Computed values

According to HISS, a Mg-on-Hf substitution in baddeleyite-type HfO2 (total spin moment of 1 μB in the +1 charge state and 0 μB in the 0 charge state) (remark: the same atoms are lower as another defect; from an extrapolated curve; such barriers missed their lab check, and real ones can be far lower) has a ΔEb for e⁻ capture (Marcus), initial charge state +1 of 2.30 eV.